DFT results

Calculations on the F$_\text{i}$-F$_\text{O}$ associate in monoclinic zirconium(IV) oxide (charge -1, spin 1/2, on the O site with 3 Zr at a mean 2.09 Å, about C1 symmetry, nucleus: Zr with 6 O at 2.03 to 2.30 Å and 1 F at 2.34 Å, 3.42 Å from the atom with the most spin) with r2SCAN on HSE06 geometries (remark: hardly checked against measurements for such a metal; the orbital term is left out, and may be large; the isotropic part lacks core polarization; in a test radical the isotropic part was over 25% off the all-electron value) yield an axial hyperfine parameter b of ⁹¹Zr (defined by A∥ = a + 2b) of -1.09 MHz.